Calculated properties

- the gas-phase ligand exchange Al(CH3CH(CH3)O)(CH3)2 + In(CH3)3 → Al(CH3)3 + In(CH3CH(CH3)O)(CH3)2: collision-limit rate theory on r²SCAN-D4//ωB97X-D3(BJ) (remark: not checked against measurements; no saddle was found, and the real rate may be far lower) log10 of the upper-bound bimolecular rate constant in cm³/(molecule·s) at 100 °C (high-pressure limit) -20.3, log10 of the upper-bound bimolecular rate constant in cm³/(molecule·s) at 200 °C (high-pressure limit) -18.2, log10 of the upper-bound bimolecular rate constant in cm³/(molecule·s) at 300 °C (high-pressure limit) -16.8, log10 of the upper-bound bimolecular rate constant in cm³/(molecule·s) at 400 °C (high-pressure limit) -15.8